DFT results

| compound | space group | system | method | remark | result |
|---|---|---|---|---|---|
| rutile GeO2 | P42/mnm | interstitial H, charge +1, no free-carrier scattering, 1e20 defects/cm³ | HSE06 (partly with r2SCAN force constants) + T-matrix and Boltzmann transport | the same calculation in r2SCAN missed its lab check on dopants that give free carriers; the defect's scattering is probably a little low | mode-averaged phonon-defect scattering rate at 1.5 THz with only the interatomic force constants (IFCs) perturbed 0.11 ns⁻¹; mode-averaged phonon-defect scattering rate at 2 THz with only the interatomic force constants (IFCs) perturbed 0.33 ns⁻¹; mode-averaged phonon-defect scattering rate at 3 THz with only the interatomic force constants (IFCs) perturbed 1.9 ns⁻¹; mode-averaged phonon-defect scattering rate at 4 THz with only the interatomic force constants (IFCs) perturbed 8.4 ns⁻¹; mode-averaged phonon-defect scattering rate at 6 THz with only the interatomic force constants (IFCs) perturbed 28 ns⁻¹; mode-averaged phonon-defect scattering rate at 8 THz with only the interatomic force constants (IFCs) perturbed 30 ns⁻¹ |
| ZnInGaO4 | R3m | As replacing O (AsO), ordered cell, site: O (nearest neighbors 1 Ga, 3 Zn), charge state: -1, defect conc.: 1e20 cm^-3, carrier scattering excluded | r2SCAN + T-matrix and Boltzmann transport | this method missed its lab check on dopants that give free carriers; the defect's scattering is probably a little low; the change in the bonds probably reaches beyond the atoms calculated; the real, disordered material conducts heat much less well | mode-averaged phonon-defect scattering rate at 0.5 THz with only the interatomic force constants (IFCs) perturbed 0.029 ns⁻¹; mode-averaged phonon-defect scattering rate at 1 THz with only the interatomic force constants (IFCs) perturbed 0.59 ns⁻¹; mode-averaged phonon-defect scattering rate at 1.5 THz with only the interatomic force constants (IFCs) perturbed 5.2 ns⁻¹; mode-averaged phonon-defect scattering rate at 2 THz with only the interatomic force constants (IFCs) perturbed 43 ns⁻¹; mode-averaged phonon-defect scattering rate at 3 THz with only the interatomic force constants (IFCs) perturbed 75 ns⁻¹; mode-averaged phonon-defect scattering rate at 4 THz with only the interatomic force constants (IFCs) perturbed 77 ns⁻¹ |